Computed values

* LuMn<sub>3</sub>O<sub>12</sub>Ra<sub>4</sub> [R-3m, rhombohedral]: r²SCAN+U Mn-projected spin moment magnitude from a calculation with spin-orbit coupling 2.52 μB, total spin moment (SOC included) 8.02 μB per formula unit